According to PBE0@PBE, the Al2GaInN4(010) surface in Cm (8.1 Å thick layer) has a CBM depth below vacuum of 3.30 eV.
According to PBE+D3(BJ), a sheet of PtS2 in P-3m1 (4 layers) has a CBM depth below vacuum of 4.92 eV.